We ran r2SCAN on HSE06 geometries on nitrogen substituting for oxygen neighboring nitrogen substituting for oxygen in bixbyite In$_2$O$_3$ (charge +1, spin 1/2, about C2 symmetry, nucleus: In with 5 O at 2.17 to 2.20 Å and 1 N at 2.28 Å, 2.28 Å from the atom with the most spin, mean of 2 alike) (remark: rough, as it's sensitive to the k-mesh; the isotropic part lacks core polarization) and found that its isotropic ¹¹⁵In hyperfine coupling a is -49.8 MHz and its axial ¹¹⁵In hyperfine coupling b (A∥ = a + 2b) is 4.46 MHz.